Task: estimate the r2SCAN meta-GGA result for Rh4AgZnGa2 (space group P4/mmm).
Answer: Im ε_inter at ħω = 0.5 eV 35, Im ε_inter at ħω = 0.75 eV 25, Im ε_inter at ħω = 1 eV 18, Im ε_inter at ħω = 1.25 eV 16, Im ε_inter at ħω = 1.5 eV 17 and Im ε_inter at ħω = 2 eV 18

Q: What does HSE06 hybrid DFT give for ZrMoO5 (space group C2/c)?
A: The theoretical energy band gap is 3.58 eV.

Task: estimate the r2SCAN meta-GGA result for Sr2PdSn6 (space group P-3m1).
Answer: Sr 4d projected DOS at the Fermi level (states/eV per Sr atom) 0.23, Pd 4d projected DOS at the Fermi level (states/eV per Pd atom) 0.15, Sn 5s projected DOS at the Fermi level (states/eV per Sn atom) 0.071 and Sn 5p projected DOS at the Fermi level (states/eV per Sn atom) 0.34

Q: What does r2SCAN meta-GGA give for Zr3NiRh2Ga3 (space group P-62m)?
A: The mean Zr Bader volume is 13.7 Å3, the mean Ni Bader volume is 15.2 Å3, the mean Rh Bader volume is 21.5 Å3 and the mean Ga Bader volume is 16.3 Å3.

Task: estimate the r2SCAN meta-GGA result for KFeNbSe3 (space group P21/m).
Answer: formation energy relative to the convex hull 28 meV per atom, E_coh per atom 4.25 eV per atom and ρ 5.00 g/cm^3

Q: What does r2SCAN meta-GGA give for BiGeTeO6 (space group P-31c)?
A: The principal EFG component Vzz at the Bi site is -8.22 ×10²¹ V/m², the electric field gradient asymmetry η at the bismuth nucleus is 0.00, the unsigned quadrupole coupling constant (QCC) of Bi is 83.8 MHz, the highest-frequency Bi NQR line is 14.0 MHz, the principal EFG component Vzz at the Ge site is 1.39 ×10²¹ V/m² and the electric field gradient asymmetry η at the germanium nucleus is 0.00.

Task: estimate the r2SCAN+U+rVV10 result for MoIBr3 (space group C2/m).
Answer: abs(m_spin) on Mo (SOC) 2.01 μ_B, abs(m_spin) on I (SOC) 0.16 μ_B and total spin moment M_spin with spin–orbit coupling (SOC) 2.04 μB per formula unit

Q: What does GW (G0W0 from r2SCAN) give for TlLuS2 (space group R-3m)?
A: The theoretical energy band gap is 2.11 eV.

Q: What does r2SCAN shifted to the HSE06 gap+SOC give for KBiHgS3 (space group P21/m)?
A: The static refractive index n(0) is 2.62, the ε_inf is 6.86, the 589 nm refractive index is 3.04, the birefringence in the long-wavelength limit is 0.332, the birefringence at 589 nm is 0.603 and the direct absorption onset at α = 1 μm⁻¹ is 1.97 eV.

Q: What does r2SCAN+U shifted to the HSE06 gap give for SrV4O10 (space group Cm)?
A: The n (E ∥ b, λ = 589 nm) is 2.26, the refractive index n for 589 nm light polarised almost normal to the a–b plane is 2.31 and the RI at 589 nm (vibration direction 7° from a) is 3.32.

Q: What does r2SCAN+U shifted to the HSE06 gap give for CuNi2SbO6 (space group R3)?
A: The theoretical offset of the absorption onset above the band gap is 0.03 eV, the direct absorption onset at α = 10 μm⁻¹ is 1.66 eV, the α_direct at λ = 589 nm is 61 per μm and the ideal solar cell efficiency for a 0.5 μm thick absorber with direct absorption only is 29.5 %.

Task: estimate the r2SCAN meta-GGA result for Y2Au2GeSi (space group P-6m2).
Answer: DOS(EF) (with SOC) 0.38 per eV per atom

Task: estimate the r2SCAN meta-GGA result for ScMnAl (space group Imma).
Answer: shear modulus G 66.0 GPa, modulus of elasticity in tension 155 GPa, ν 0.18, ρ 3.99 g/cm^3, incompressibility K 80.1 GPa and universal anisotropy 0.04

Task: estimate the r2SCAN+rVV10 result for CoSc7I12 (space group R-3).
Answer: DOS effective mass md* of the conduction band 7.9 m0, electron effective density of states (Nc) at 300 K 5.6e+20 per cm³, energy separation to the next conduction band 0.07 eV, effective hole mass 5.7 m0, valence-band density-of-states effective mass 10 m0 and NV (300 K) 8.1e+20 per cm³

Task: estimate the r2SCAN meta-GGA result for CaTi2WO8 (space group C2/m).
Answer: effective hole mass parallel to b 1.8 m0, valence-band hole effective mass at an angle of 14° to the reciprocal axis a* 2.2 m0 and valence-band hole effective mass at an angle of 14° to c 2.8 m0

Task: estimate the r2SCAN+rVV10 result for Ba3In4Bi2 (space group C2/m).
Answer: electronic density of states at the Fermi level N(EF) 0.20 per eV per atom

Q: What does r2SCAN meta-GGA give for KNa(BH4)2 (space group R-3m)?
A: The energy separation between the two highest valence bands is 0.12 eV.

Task: estimate the r2SCAN meta-GGA result for Cu2ZnO3 (space group Pmmn).
Answer: formation energy relative to the convex hull 65 meV per atom, E_coh per atom 3.96 eV per atom and ρ 6.50 g/cm^3

Q: What does HSE06 hybrid DFT give for K2PmYS4 (space group P2/m) (remark: 4f levels left out)?
A: The theoretical energy band gap is 3.18 eV.

Task: estimate the r2SCAN meta-GGA result for CeNiRuGe2 (space group P4/nmm).
Answer: atomic volume 17.1 Å³ per atom

Q: What does r2SCAN meta-GGA give for Mg2Pd2Al (space group C2/c)?
A: The average Bader charge of Mg is 1.56 e, the average Bader charge of Pd is -2.20 e and the average Bader charge of Al is 1.28 e.

Task: estimate the r2SCAN meta-GGA result for Ti2Zn3In3 (space group Pmmm).
Answer: indium 5p occupation number per atom 2.7 and occupied In 5p band center relative to the Fermi level -3.64 eV

Task: estimate the r2SCAN+rVV10 result for CaBi (space group C2/m).
Answer: Ca 3d projected DOS at the Fermi level (states/eV per Ca atom) 0.12, Bi 6s projected DOS at the Fermi level (states/eV per Bi atom) 0.010 and Bi 6p projected DOS at the Fermi level (states/eV per Bi atom) 0.25

Task: estimate the r2SCAN meta-GGA result for LaCoNiGe2 (space group I-4m2).
Answer: absorptive part ε2 of the interband dielectric function averaged from 800 to 2500 nm 19

Task: estimate the r2SCAN meta-GGA result for Ag2ClF (space group Cmce).
Answer: silver 4d occupation number per atom 9.9, centroid of the occupied Ag 4d PDOS (E_VBM = 0) -2.08 eV, chlorine 3p occupation number per atom 5.5, centroid of the occupied Cl 3p PDOS (E_VBM = 0) -3.45 eV, fluorine 2p occupation number per atom 5.7 and centroid of the occupied F 2p PDOS (E_VBM = 0) -3.74 eV

Q: What does r2SCAN+SOC give for ZrSn3F10 (space group Cmcm)?
A: The valence-band spin splitting Δv is 0.00 meV, the valence-band spin-splitting coefficient α is 0.00 eV Å, the SOC-induced conduction-band spin splitting is 0.00 meV and the spin-splitting coefficient α for conduction electrons is 0.00 eV Å.

Q: What does r2SCAN+rVV10 give for niobium(IV) selenide (space group R-3m)?
A: The average Bader charge of Nb is 1.59 e and the average Bader charge of Se is -0.79 e.

Q: What does r2SCAN meta-GGA give for Sr3Al2ZrO8 (space group P-3m1)?
A: The bulk modulus is 113 GPa.

Task: estimate the r2SCAN+U+rVV10 result for RbBa2CrBr8 (space group P2/m).
Answer: atomic volume 35.0 Å³ per atom

Task: estimate the r2SCAN meta-GGA result for Ce2RuAl (space group P63cm).
Answer: mean Ce Bader volume 22.0 Å3, mean Ru Bader volume 26.3 Å3 and mean Al Bader volume 16.8 Å3

Q: What does r2SCAN meta-GGA give for epsilon-tantalum(III) nitride (space group P-62m)?
A: The electronic density of states at the Fermi level N(EF) is 0.082 per eV per atom.

Q: What does r2SCAN meta-GGA give for Ca2Pd3AgGe4 (space group P-4m2) (remark: metallic, and in good metals electrons carry most of the heat)?
A: The bulk/shear modulus ratio is 3.81, the speed of sound (longitudinal) is 4.28 km/s, the transverse sound velocity is 1.89 km/s, the average speed of sound is 2.13 km/s, the ΘD is 237 K and the minimal lattice thermal conductivity (k_min) is 0.62 W/(m K).